First-principles data

## t-phase HfO2 (space group P42/nmc) with 12.5 cation% Ga and 12.5 cation% Nb, stress-free, one quasi-random Hf24Ga4Nb4O64 cell
r2SCAN+rVV10 results
remark: the tetragonal cell is distorted, and is tetragonal only on average
volumetric mass density: 9.361 g/cc

## t-phase ZrO2 (P42/nmc) with 6.25% Zn (cation-site basis) and 3.12% compensating O vacancies (O-site basis), stress-free, one quasi-random Zr30Zn2O62 cell
r2SCAN+rVV10 results
volumetric mass density: 5.992 g/cc
effective IR-active phonon frequency: 226 1/cm

## ZrO2 (Pca2₁) doped with Si at 6.25% of the cation sublattice, stress-free, one quasi-random Zr30Si2O64 cell
r2SCAN+rVV10 results
volumetric mass density: 5.844 g/cc
effective IR-active phonon frequency: 292 1/cm

## solid Ga(C13H20N2O2)Cl (C13H20N2O2 has SMILES CC([O-])=CC(C)=NCCCN=C(C)C=C(C)[O-]), molecular crystal, space group P-1, 2 formula units per primitive cell
rev-vdW-DF2 results
mass per unit volume: 1.576 g/cc

## AlN (wurtzite), Ca content 8.33% and Hf content 8.33% of cation sites, (0001) film at -3% biaxial strain, one quasi-random Al40Ca4Hf4N48 cell
r2SCAN+rVV10 results
volumetric mass density: 4.212 g/cc
effective polar optical phonon frequency in the plane normal to c: 650 1/cm
effective polar-mode frequency along the c-axis: 579 1/cm

## tetragonal (P42/nmc) HfO2 with Tm on 12.5% of the cation sites and compensating vacancies on 3.12% of the O sites, stress-free, one quasi-random Hf28Tm4O62 cell
r2SCAN+rVV10 results
remark: the tetragonal cell is distorted, and is tetragonal only on average; the atoms moved further after the cell was relaxed, which leaves some stress; nearer to cubic than to tetragonal
volumetric mass density: 10.399 g/cc

## Lu-doped wurtzite GaN with Lu on 33.3% of cation sites, (0001) film at +3% biaxial strain, one quasi-random Ga32Lu16N48 cell
r2SCAN+rVV10 results
volumetric mass density: 7.484 g/cc
effective polar optical phonon frequency in the plane normal to c: 471 1/cm
effective polar-mode frequency along the c-axis: 390 1/cm

## wurtzite Al0.75Sc0.25N with Zr on 6.25% of the cation sites and compensating vacancies on 2.08% of the cation sites, (0001) film at +1% biaxial strain, one quasi-random Al32Sc12Zr3N48 cell
r2SCAN+rVV10 results
volumetric mass density: 3.517 g/cc
effective polar optical phonon frequency in the plane normal to c: 596 1/cm
effective polar-mode frequency along the c-axis: 436 1/cm

## niobium trialuminide [I4/mmm, tetragonal], Nb randomly substituted for Al, D022 structure, 6.2 per 100 lattice sites, or 8% of the Al sites
DFT-PBEsol results
crystallographic density Dx: 4.93 g/cc
volume change relative to the perfect crystal with the same number of lattice sites (uncertainty at least 0.5 percentage points): 2.3 %

## solid Cu(C5H2F7N2)2 (C5H2F7N2 has SMILES N=C(C(F)=C([NH-])C(F)(F)F)C(F)(F)F), molecular crystal, space group P21/c, 4 formula units per primitive cell
rev-vdW-DF2 results
mass per unit volume: 2.182 g/cc
unique-axis length: 12.872 Å

## monoclinic P21/c ZrO2 with 3.12% cation-site Sr doping and 1.56% of O sites vacant for charge compensation, clamped to the polar phase's (001) plane at +1% biaxial strain, in its own lowest orientation, one quasi-random Zr31SrO63 cell
r2SCAN+rVV10 results
volumetric mass density: 5.749 g/cc
effective IR-active phonon frequency: 333 1/cm

## polar orthorhombic (Pca21) Hf0.5Zr0.5O2 with Mg on 3.12% of the cation sites and compensating vacancies on 1.56% of the O sites, (111) film at +3% biaxial strain, one quasi-random Zr16Hf15MgO63 cell
r2SCAN+rVV10 results
volumetric mass density: 7.748 g/cc
effective IR-active phonon frequency: 265 1/cm

## polar Pca2₁ phase of HfO2 with 6.25 cat.% Al and 6.25 cat.% Ta, (001) film at 0% biaxial strain, one quasi-random Hf28Al2Ta2O64 cell
r2SCAN+rVV10 results
volumetric mass density: 10.213 g/cc
effective IR-active phonon frequency: 307 1/cm

## solid Ru(C9H12)(acac)2 (C9H12 has SMILES C1=CC2CC=CC(C1)C2), molecular crystal, space group P-1, 2 formula units per primitive cell
rev-vdW-DF2 results
mass per unit volume: 1.606 g/cc

## tungsten disilicide [I4/mmm, tetragonal], W lattice sites left vacant at random, 3.2 per 100 lattice sites, or 10% of the W sites
DFT-PBEsol results
crystallographic density Dx: 9.30 g/cc
volume change relative to the perfect crystal with the same number of lattice sites (uncertainty at least 0.5 percentage points): -0.8 %

## polar orthorhombic (Pca21) Hf0.5Zr0.5O2 with Sr on 3.12% of the cation sites and compensating vacancies on 1.56% of the O sites, (001) film at +3% biaxial strain, one quasi-random Zr16Hf15SrO63 cell
r2SCAN+rVV10 results
volumetric mass density: 7.702 g/cc
effective IR-active phonon frequency: 265 1/cm